Computed values

HSEsol gives a sheet of InSbGeTe4 in R3m (2 layers) a computed band gap of 0.32 eV. r²SCAN gives ordered Cd0.5Hg0.5S in No. 156 a cell length a of 4.180 angstrom and a unit cell dimension c of 13.60 angstrom.